trigonal CoNi3 (P-3m1, No. 164) by DFT-r2SCAN → formation energy from the elements 0.00 eV/atom
monoclinic Ca3MgTe4O16 (P2, No. 3) by DFT-r2SCAN → total magnetic moment per atom 0.00 μB per atom
(41-50)-oriented rhombohedral BaCN2 surface (R3c, No. 161) by DFT-r2SCAN → specific surface energy 0.28 J/m²
triclinic ordered W0.5Mo0.5O3 (P-1, No. 2) by DFT-r2SCAN → formation energy from the elements -2.19 eV/atom
monoclinic Mn3O2(TeO3)2 (C2/m, No. 12) by r²SCAN+U+rVV10 → crystal density 4.90 g/cm³, E_hull (compound itself excluded from the hull) 55 meV atom⁻¹
monoclinic Eu3(BO3)2 (C2/c, No. 15), neutral boron vacancy by DFT-r2SCAN → change in total cell magnetization due to one vacancy -3 Bohr magnetons
triclinic AgInZrF8 (P-1, No. 2) by DFT-HSE06 → calculated min. direct gap 4.51 eV, calculated band gap with SOC 4.35 eV, crystal density 5.33 g/cm³, E_hull (compound itself excluded from the hull) 23 meV atom⁻¹
rhombohedral Y2Po3 (R-3m, No. 166) by DFT-r2SCAN → shear modulus G 12 GPa, elastic modulus (E) 29 GPa
double perovskite LiBa2ReO6 (Fm-3m) by DFT-r2SCAN → average surface energy of the equilibrium crystal shape 0.67 J/m², dominant facet family's share of the equilibrium crystal shape (ECS) area 56 %, ECS flatness 1, degree of elongation of the equilibrium particle shape 1, Wadell sphericity of the Wulff polyhedron 0.91, formation energy of a 5-nanometer particle -2.518 eV/atom
trigonal Li2CaO2 (P-3m1, No. 164) by DFT-r2SCAN → shear modulus G 75 GPa, elastic modulus (E) 180 GPa
trigonal NaLaMg4Zn12N12 (P312, No. 149) by r²SCANh → crystal density 5.84 g/cm³, E_hull (compound itself excluded from the hull) 36 meV atom⁻¹
(10-17)-oriented rhombohedral GdCu5In surface (R-3m, No. 166) by DFT-r2SCAN → specific surface energy 1.41 J/m²
tetragonal W8SnBi (I4mm, No. 107) by r²SCAN+rVV10 → crystal density 16.16 g/cm³, cohesive energy of the solid 7.21 eV/atom, D(E_F) 0.50 per eV per atom
monoclinic Ir2Sn4GeSi (P21, No. 4) by DFT (LDA) → volume per atom 19.8 A^3/atom
(010)-oriented orthorhombic ZnBeSe2 surface (Pna21, No. 33) by DFT-r2SCAN → E_vac − E_VBM 6.11 eV
rhombohedral TcSi15N32 (R-3, No. 148) by DFT-r2SCAN → volume per atom 7.5 A^3/atom
monoclinic HfTaO3N (P21/c, No. 14), ion: Cu, by: interstitial, directions: 1 by r²SCAN (on a learned potential's structures, which DFT didn't relax again where its forces were small, with any size correction from that potential's own relaxations) → migration energy E_m of Cu_i along the easiest route 2.04 eV
tetragonal ScPt6Bi2 (I4mm, No. 107) by DFT-r2SCAN → average surface energy of the equilibrium crystal shape 0.70 J/m², dominant facet family's share of the equilibrium crystal shape (ECS) area 62 %, ECS flatness 3.57, degree of elongation of the equilibrium particle shape 1, Wadell sphericity of the Wulff polyhedron 0.72, formation energy of a 5-nanometer particle -0.432 eV/atom
orthorhombic LiInSe2 by r²SCAN+rVV10 → formation energy from the elements -1.03 eV/atom
monoclinic SrCa2GeI2 (C2, No. 5) by r²SCAN+rVV10 → crystal density 3.98 g/cm³, E_hull (compound itself excluded from the hull) 27 meV atom⁻¹, cohesive energy of the solid 3.53 eV/atom
monoclinic CaHf(PO4)2 (C2/m, No. 12) by DFT-HSE06 → calculated min. direct gap 6.24 eV, crystal density 4.26 g/cm³, E_hull (compound itself excluded from the hull) 32 meV atom⁻¹
tetragonal B2AsP (I-42d, No. 122) by DFT-r2SCAN → crystal density 4.19 g/cm³, E_hull (compound itself excluded from the hull) 17 meV atom⁻¹, cohesive energy of the solid 4.95 eV/atom
monoclinic Na2ZrO3 (C2/c, No. 15) by DFT-r2SCAN → incompressibility 92 GPa
Li3Cu(SO4)2·2H2O (P1) by DFT-r2SCAN → incompressibility 27 GPa